niobium cluster containing 4 atoms, supported on rhodium(111), most stable structure located, not reacted with the substrate / RPBE (remark: the same calculation in r2SCAN+rVV10 missed its lab check) / energy gain per atom on clustering of isolated adatoms (positive if clustering is favourable) -0.29 eV / adatom detachment energy (one atom, final state an isolated adatom) -0.48 eV / formation energy per atom relative to the bulk metal 0.31 eV / average binding energy per atom of the supported cluster, free-atom reference (positive = bound) 6.08 eV / energy to split into supported clusters of 2 and 2 atoms -0.48 eV
reaction H2* → 2 H* on Ni/Si-terminated NiSi(111) precovered with 1.9 (EtCp) per nm², 1.54 nm² of surface per periodic cell / harmonic transition-state theory on r²SCAN+rVV10//rev-vdW-DF2 (remark: the same calculation in rev-vdW-DF2 missed its lab check on clean surfaces' barriers) / decadic logarithm of the forward rate coefficient in s⁻¹ at 200 °C 9.1 / decadic logarithm of the forward rate coefficient in s⁻¹ at 300 °C 9.3 / decadic logarithm of the forward rate coefficient in s⁻¹ at 400 °C 9.5 / log10 of the site-normalized backward rate constant in s⁻¹ at unit coverages, 300 °C -0.1
H at one Si site 0.3 Å deep in the Si-terminated C49-TiSi2(021) slab, axes a < c < b, H sits at the side of the vacancy, whose formation is included / RPBE on rescaled rev-vdW-DF2 geometries (remark: the same calculation in rev-vdW-DF2 missed its lab check on pure metals; the real surface would probably be partly covered by its own adatoms) / replacement energy of Si by H, with ½ H2(g) as the H source and solid Si as the Si reservoir 0.44 eV / energy of the impurity at this site relative to the same kind of site 5.1 Å deep (negative means more stable here) -1.47 eV
Si(001) with an overlayer of Si4O5N2, interstitial H (charge +1; 5.4 Å into the Si from the interface; nearest its centre are H at 0.0 Å, Si at 1.6 Å and Si at 1.6 Å) in a stack / PBEsol on HSE06 geometries (remark: atoms' shifts narrowly missed their lab check; one small model of the interface) / defect-induced initial-state Si 2p binding-energy shift averaged over 2 atoms 1.6 Å from the defect center 0.89 eV / defect-induced initial-state Si 2p core-level shift for one atom 2.8 Å from the defect center 0.36 eV / defect-induced initial-state Si 2p core-level shift for one atom 3.0 Å from the defect center 0.35 eV / defect-induced initial-state Si 2p binding-energy shift averaged over 2 atoms 3.1 Å from the defect center 0.37 eV / defect-induced initial-state Si 2p core-level shift for one atom 3.2 Å from the defect center 0.39 eV / defect-induced initial-state Si 2p core-level shift for one atom 3.3 Å from the defect center 0.38 eV
adsorbate-free Cu (100) facet, O atom (bonded to C, and to Cu of the surface) of intact adsorbed HCOOH, at a coverage of 0.99/nm² / PBEsol ΔSCF on r²SCAN+rVV10 geometries / O 1s BE (vs. EF, one-point calibration to experiment) 532.36 eV
otherwise clean (10-10)-oriented GaN surface, reaction SiH3* → SiH2* + H* (decomposition of an adsorbed fragment; the group's H moves to a surface Ga atom that is three or more bonds from its site, and its Si atom bonds to a surface N atom that is two bonds from its site) at two bonded surface atoms (Ga-H and N-SiH3), cell cross-section 1.32 nm² parallel to the surface / r²SCAN+rVV10 / TS distance between the H and Ga atoms that become bonded 1.75 Å / TS distance between the Si and N atoms that become bonded 2.21 Å / R(Si-H) in the transition-state geometry, bond broken 1.79 Å / νi(TS), lower bound 165 cm^-1
Zn–O cleavage by H3PO4(aq) in Zn(OH)(H2O)2–OZn(OH)(H2O)2 (In, Ga, Zn or Sn oxide model cluster, e.g. for IGZO or ITO), 3 additional explicit waters, etchant concentration 1 mol/L, via initial coordination of the entering group to the metal / ωB97M-V/SMD//B3LYP-D4 (remark: this method missed its lab check; the metal has fewer neighbors than in many solids, so may react far more easily than its film; the metal may hold too few waters; ωB97M-V's barriers on metals are below measured ones; forms with a further bridge, which can be much lower, were left out) / log10(k_Eyring/s⁻¹) per bond at 25 °C with 1 mol/L etchant 7.7
gas-phase reaction between Sn(N(CH3)2)4 and BH3 that forms SnH(N(CH3)2)3 and BH2N(CH3)2 / PW6B95-D3(BJ)//ωB97X-D3(BJ) (remark: not checked against measurements) / molar reaction enthalpy ΔrH at T = 298 K -170.4 kJ/mol
InP [F-43m], substitutional Ni on the In site at the P-core undissociated 60° dislocation, Burgers vector 1/2⟨110⟩, line along ⟨110⟩, glide plane (111), core structure: glide set, with a 5/7 ring and a single period, one defect per 16.7 Å of line / DFT-r2SCAN (remark: this method missed its lab check in Si) / dislocation binding energy of the defect with charge 0, positive if attractive 0.86 eV
W [Im-3m], adsorbed atomic Cl on the (110) surface, unreconstructed, with the step along [1-11], on the vicinal (5 4 -1) surface with terraces 11.6 Å wide, one Cl per 8.2 Å of step, with Cl at the step, bonded to 2 W of the step's edge / DFT-PBEsol (remark: converged only to about 0.04 eV) / ΔΦ relative to the clean surface 0.00 eV
conversion of the ring species cyclo[CH(SiCl2)CHCHCHCH]* to cyclo[CH(SiCl)CHCHCHCH]* with release of Cl* onto Si/Ti-terminated Ti5Si3(0001) / rev-vdW-DF2 (remark: this method missed its lab check; the program warned about an electronic state; the path may rise further; only an estimate, as no saddle converged; the top lies below the separated reactants or products) / forward barrier Ea,fwd, referenced to the adsorbed reactant -0.08 eV
HI adsorbed on tetragonal MoSi2(110) with mixed Mo/Si termination / rev-vdW-DF2 (remark: this method missed its lab check on binding energies) / ΔG_ads (harmonic approximation, 200 °C, 10 Pa) 0.26 eV / ΔG_ads (harmonic approximation, 300 °C, 10 Pa) 0.48 eV / ΔG_ads (harmonic approximation, 400 °C, 10 Pa) 0.69 eV
non-crystalline In–Ga–Zn oxide with [In]:[Ga]:[Zn] = 1:3:6, O atom (bonded to 2 Ga and 1 Zn at 1.84 to 1.91 Å), no defects, quench #8 / LAK on r²SCAN geometries (remark: such values missed their lab check; a learned potential made the glass) / ¹⁷O quadrupolar coupling constant C_Q 5.34 MHz
the gas-phase silylation Pt(MeCp)(CH3)3 + Si2H6 → Pt(MeCp)(SiH3)(CH3)2 + SiH3CH3 / ωB97X-D3(BJ) / ΔS_rxn at 298 K and 1 bar -6.8 J/(mol K)
CdTe, H interstitial defect next to a vacant Cd site, charge-state-specific ground-state geometry / DD-r²SCAN (remark: not checked against measurements) / transition level (+/-) above Ev 0.30 eV / pressure coefficient of ε(+1/-1) − EV -85 meV/GPa / ∂(E_CBM − ε(+1/-1))/∂P 168 meV/GPa
vanadium-doped 2H-WSe2 (P63/mmc) at a doping concentration of 2.0×10²¹ cm⁻³ (12.5% of W sites), layered bulk, periodic dopants (q = 0), undoped r2SCAN+rVV10 cell, w/o SOC / LAK on r²SCAN+rVV10 geometries (remark: not checked against measurements) / doping-induced valence band edge shift (aligned at the host cores) 0.219 eV / VBM spectral weight 87 % / V-projected weight of the valence-band edge 24 % / exchange splitting of the valence band maximum (minority minus majority spin) 0.251 eV / energy shift of the bottom of the conduction band on doping, with the cores of the host atoms lined up 0.077 eV / CBM spectral weight 97 %
the aqueous cleavage of the Si-Si bond of SiH2(SiH3)-SiH3 (a cluster model of silicon) by HF2⁻, 6 further explicit waters, etchant at 1 mol/L, associative path / PBE0-D3(BJ)/SMD//B3LYP-D4 (remark: this method missed its lab check; rough, as its top isn't a saddle) / Gibbs energy of activation at 25 °C taken as the largest increase from the reactants or any preceding minimum 118.3 kJ/mol / log10(k_Eyring/s⁻¹) per bond at 25 °C with 1 mol/L etchant -7.9
perovskite SrZrO3 supercell of 8 formula units with 2 Sr replaced by Gd and another 1 Sr removed, most stable configuration found, stress-free, Pm symmetry / r²SCAN+rVV10 (remark: not checked against measurements; 4f levels left out) / calculated Eg 4.37 eV
oxygen interstitial near the heterointerface of an amorphous Al2O3 film on amorphous InGaZn4O7, distance to interface 2 = 0.3 Å, in a-Al2O3, CN(Al) = 3 at q = 0, CN(Al) = 3 at q = -2 / DFT-HSE06 (remark: one site in one model; the defect moves or rebonds away from this site) / total spin moment in charge state -1 1 Bohr magnetons / minimum bond length at the O atom (O–Al bond), charge state -1 1.736 Å / intrinsic atomic orbital (IAO) partial charge of O in charge state -1 -0.91 e / largest Hirshfeld atomic magnetic moment, on O, in charge state -1 0.62 Bohr magnetons
H_i in a-In-Ga-Zn-O (In:Ga:Zn = 1:2:1), 171-atom model no. 3 / DFT-HSE06 (remark: a learned potential made the glass; the activation energy is too high, to judge by measurements) / long-range migration barrier from the lowest-energy site, charge state +1 1.28 eV
the aqueous cleavage of the Si-O bond of Si(OH)2F-OSi(OH)3 (a cluster model of SiO2) by F⁻, no further explicit waters, etchant at 1 mol/L, associative path / ωB97M-V/SMD//B3LYP-D4 (remark: this method missed its lab check; with so few waters the barrier may be far off) / gas-phase electronic term ΔE‡_gas of the Gibbs energy of activation at 25 °C 57.5 kJ/mol / solvation contribution to the Gibbs free energy of activation (implicit solvent, 25 °C) 12.3 kJ/mol / zero-point correction to the Gibbs free energy barrier at 25 °C -2.9 kJ/mol / thermal enthalpy term ΔH‡_therm of the Gibbs energy of activation at 25 °C -1.3 kJ/mol / entropy term (-TΔS) of the free energy barrier at 25 °C 2.3 kJ/mol
bare monoclinic-phase HfO2 (-111) substrate, C atom (in C9H21O3Ti; bonded to 3 H and C; one of 6 alike) of the adsorbed product of the step Ti(OiPr)4 → Ti(OiPr)3* + OiPr*, at a coverage of 0.76/nm² / HSE06 ΔSCF on r²SCAN+rVV10 geometries (remark: not checked against measurements; the product may have lower forms) / core-level C 1s binding-energy shift (relative to C bonded to 3 H and C in gaseous Ti(OiPr)4) 0.01 eV
initially bare tetragonal SrTiO3(001), TiO2-ended, after replacing 2.5 O per nm² by 2 Cl each, reaction O(surface) + Cl2(g) → 2 Cl(surface) + 1/2 O2(g), 1.21 nm² cell / r²SCAN+rVV10 (remark: not checked against measurements) / average reaction energy from zero to this coverage -1.34 eV
ZrI3* on Al-terminated D0₂₃ (tI16) ZrAl3(110) / r²SCAN+rVV10//rev-vdW-DF2 (remark: the same calculation in rev-vdW-DF2 missed its lab check on binding energies) / ΔG_ads (harmonic approximation, 200 °C, 10 Pa) -2.00 eV / ΔG_ads (harmonic approximation, 300 °C, 10 Pa) -1.72 eV / ΔG_ads (harmonic approximation, 400 °C, 10 Pa) -1.44 eV
Aurivillius-phase Ta2Bi2SrO9 [Cmc21], Mg interstitial defect / DD-RSH-CAM / Mg–O nearest-neighbour bond length for charge +2 1.89 Å / Mg–O nearest-neighbour bond length for charge 0 1.89 Å
layered hexagonal phase of GaN with a lutetium cation fraction of 33.3%, constrained to stay flat, epitaxially strained to the (0001) plane of the wurtzite phase at +3% biaxial strain, single Ga32Lu16N48 SQS / DFT-PBEsol (remark: not checked against measurements) / ΔE vs. wurtzite film 194.2 meV per formula unit
bilayer of α-In2Se3-type In2S3 (fourfold side down) on α-In2Se3-type In2S3 (fourfold side up) sliding from AcBbA BcCaB to AcBbA CaAbC stacking, anion sites in capitals, lowest plane first, at a biaxial strain of -4% / r²SCAN+rVV10 (remark: not checked against measurements; a layer's own planes slip at some shifts, so it may keep its form only by symmetry) / shear-type domain boundary energy (Frenkel-Kontorova) 0.662 eV/nm / line energy of a tensile domain wall in the Frenkel-Kontorova model 1.242 eV/nm / tensile domain wall width (Frenkel-Kontorova model) 7.88 nm
gas-phase dissociation Mo(CO)5(NMe3) → Mo(CO)5 + NMe3 / r²SCAN-D4//ωB97X-D3(BJ) (remark: not checked against measurements) / bond strength (BDE, 0 K) 1.32 eV
α-cristobalite SiO2(101) with 4.9 single silanols per nm², band of the Si-O stretch of OH bonded to Si (mixed with the motion of the slab's own bonds; 2 modes per cell) at the reacting site before the step O-SiH2I* + H2O → O-SiH2(OH)* + HI (earlier: SiH2I2 binds at O-H and loses I as HI), 1.6 nm² cell / DFT-PBEsol / ⟨d⟩ of the stretching bonds 1.635 Å
In-Zn-O in the amorphous phase (In:Zn at. ratio 1:2), Zn atom (bonded to 4 O at 1.94 to 2.17 Å), no defects, quench #3 / LAK on r²SCAN geometries (remark: such values missed their lab check; a learned potential made the glass) / ⁶⁷Zn quadrupole coupling constant (C_Q) 22.6 MHz
monoclinic HfO2(001) between TaN(001) electrodes, Hf atom (bonded to 4 O at 2.01 to 2.10 Å, 1 H at 2.29 Å and 1 N at 2.43 Å; bonded to the added H; 2.5 Å into the monoclinic HfO2(001) from the electrode's outer plane) at interstitial H (1.8 Å into the monoclinic HfO2(001) from the electrode's outer plane) in a stack / PBEsol ΔSCF on r²SCAN geometries (remark: atoms' shifts narrowly missed their lab check; one small model of the interface; the stack has a lower, rebuilt form; a final state screened by an electron from the metal, up to 1 eV under the poorly screened one; the oxide's binding energies are probably too high) / Hf 4f BE shift vs. HfF4(g) (solid from EF, gas from E_vac) -7.89 eV
clean Al(110) surface after addition of 6.7 F/nm², recoil ejection of F from the surface, PKA: outermost F with 1 F–Al bond to the surface, E_PKA = 8.173 eV, direction: outward normal, cell: 0.90 nm², temperature: 0 K, one trajectory / r²SCAN molecular dynamics / pull-back force on F at 6.17 fs 4.53 eV/Å / pull-back force on F at 13.52 fs 3.62 eV/Å / pull-back force on F at 21.04 fs 2.66 eV/Å / pull-back force on F at 32.37 fs 1.32 eV/Å / pull-back force on F at 46.26 fs 0.46 eV/Å / pull-back force on F at 59.25 fs 0.27 eV/Å